{"formula": "monoclinic Na₄NiPd₃O₈", "sg": "C2/m", "xc": "r2SCAN+U", "valence-band separation Ev1 − Ev2 within the VBM spin channel [eV]": 0.03}
{"formula": "Cs3Pa2UAs6", "sg": "C2/m", "xc": "r2SCAN+rVV10", "valence-band separation Ev1 − Ev2 within the VBM spin channel [eV]": 0.04}
{"formula": "orthorhombic TbNi(SO₄)(OH)₃", "sg": "Pnma", "xc": "r2SCAN+U", "valence-band separation Ev1 − Ev2 within the VBM spin channel [eV]": 0.00}
{"formula": "tetragonal Gd₂MoO₆", "sg": "I4₁/acd", "xc": "r2SCAN meta-GGA", "valence-band separation Ev1 − Ev2 within the VBM spin channel [eV]": 0.00}
{"formula": "rhombohedral Sn₃VBr₈", "sg": "R3̄m", "xc": "r2SCAN+U+rVV10", "valence-band separation Ev1 − Ev2 within the VBM spin channel [eV]": 0.02}
{"formula": "cubic K₂HoPuO₆", "sg": "Fm3̄m", "xc": "r2SCAN meta-GGA", "valence-band separation Ev1 − Ev2 within the VBM spin channel [eV]": 0.00}
{"formula": "orthorhombic Mg₁₄AlCrO₁₆", "sg": "Pmmm", "xc": "r2SCAN+U", "valence-band separation Ev1 − Ev2 within the VBM spin channel [eV]": 1.03}
{"formula": "tetragonal Fr₃VOF₅", "sg": "I4mm", "xc": "r2SCAN+U", "valence-band separation Ev1 − Ev2 within the VBM spin channel [eV]": 2.25, "energy separation between the spin-up and spin-down valence-band maxima [eV]": 2.36}
{"formula": "low-temperature clinopyroxene LiVSi₂O₆", "xc": "r2SCAN+U", "valence-band separation Ev1 − Ev2 within the VBM spin channel [eV]": 0.00}
{"formula": "triclinic NiOF₃", "sg": "P1̄", "xc": "r2SCAN+U+rVV10", "valence-band separation Ev1 − Ev2 within the VBM spin channel [eV]": 0.01}
{"formula": "tetragonal MnZrNbO₆", "sg": "P4₂nm", "xc": "r2SCAN+U", "valence-band separation Ev1 − Ev2 within the VBM spin channel [eV]": 0.00}
{"formula": "triclinic Cu₂MnPaO₆", "sg": "P1", "xc": "r2SCAN+U", "valence-band separation Ev1 − Ev2 within the VBM spin channel [eV]": 0.21}
{"formula": "cubic Cs₂AgAmCl₆", "sg": "Fm3̄m", "xc": "r2SCAN+rVV10", "valence-band separation Ev1 − Ev2 within the VBM spin channel [eV]": 0.00}
{"formula": "monoclinic KCaNiCl₆", "sg": "C2", "xc": "r2SCAN+U+rVV10", "valence-band separation Ev1 − Ev2 within the VBM spin channel [eV]": 0.07}
{"formula": "triclinic C₂₄H₃₂FeN₈O₄", "sg": "P1̄", "xc": "r2SCAN+rVV10", "valence-band separation Ev1 − Ev2 within the VBM spin channel [eV]": 0.50}
{"formula": "tetragonal Li₂MnSnO₄", "sg": "I4̄m2", "xc": "r2SCAN+U", "valence-band separation Ev1 − Ev2 within the VBM spin channel [eV]": 0.56}
{"formula": "monoclinic SrV₂(PO₄)₂·2H₂O", "sg": "C2/m", "xc": "r2SCAN+U", "valence-band separation Ev1 − Ev2 within the VBM spin channel [eV]": 0.21}
{"formula": "monoclinic PtF₅", "sg": "C2/c", "xc": "r2SCAN+rVV10", "valence-band separation Ev1 − Ev2 within the VBM spin channel [eV]": 0.05}
{"formula": "rhombohedral K₂RuTe₃O₁₂", "sg": "R3̄m", "xc": "r2SCAN meta-GGA", "valence-band separation Ev1 − Ev2 within the VBM spin channel [eV]": 0.51}
{"formula": "monoclinic SrCoO₃", "sg": "C2/c", "xc": "r2SCAN+U", "valence-band separation Ev1 − Ev2 within the VBM spin channel [eV]": 0.00}
{"formula": "monoclinic FeSb(PO₄)₂", "sg": "P2₁/m", "xc": "r2SCAN+U+rVV10", "valence-band separation Ev1 − Ev2 within the VBM spin channel [eV]": 0.00}
{"formula": "cubic Mn-I boracite (Mn₃B₇O₁₃I)", "xc": "r2SCAN+U", "valence-band separation Ev1 − Ev2 within the VBM spin channel [eV]": 0.00}
{"formula": "cubic Mg₃VO₄", "sg": "Pm3̄m", "xc": "r2SCAN+U", "valence-band separation Ev1 − Ev2 within the VBM spin channel [eV]": 0.00}
{"formula": "trigonal LiCaNiF₆", "sg": "P3̄1c", "xc": "r2SCAN+U", "valence-band separation Ev1 − Ev2 within the VBM spin channel [eV]": 0.00}
{"formula": "antifluorite K₂ReCl₆", "xc": "r2SCAN+rVV10", "valence-band separation Ev1 − Ev2 within the VBM spin channel [eV]": 0.21}
{"formula": "LiTi3O6", "sg": "Cm", "xc": "r2SCAN+U", "valence-band separation Ev1 − Ev2 within the VBM spin channel [eV]": 2.71}
{"formula": "Cs2Nd2PaSe6", "sg": "C2/m", "xc": "r2SCAN+rVV10", "valence-band separation Ev1 − Ev2 within the VBM spin channel [eV]": 1.78, "energy separation between the spin-up and spin-down valence-band maxima [eV]": 1.79}
{"formula": "tetragonal Ba₃V₂O₇", "sg": "I4/mmm", "xc": "r2SCAN+U", "valence-band separation Ev1 − Ev2 within the VBM spin channel [eV]": 0.01}
{"formula": "monoclinic KCrP₂Se₃S₄", "sg": "C2", "xc": "r2SCAN+rVV10", "valence-band separation Ev1 − Ev2 within the VBM spin channel [eV]": 0.14}
{"formula": "triclinic Li₃TiV₂O₆", "sg": "P1̄", "xc": "r2SCAN+U", "valence-band separation Ev1 − Ev2 within the VBM spin channel [eV]": 0.21}
{"formula": "Ca2NiRhO6", "sg": "C2/m", "xc": "r2SCAN+U", "valence-band separation Ev1 − Ev2 within the VBM spin channel [eV]": 0.00}
{"formula": "triclinic Fe₃Pa(BO₃)₄", "sg": "P1", "xc": "r2SCAN+U", "valence-band separation Ev1 − Ev2 within the VBM spin channel [eV]": 0.29, "energy separation between the spin-up and spin-down valence-band maxima [eV]": 0.79}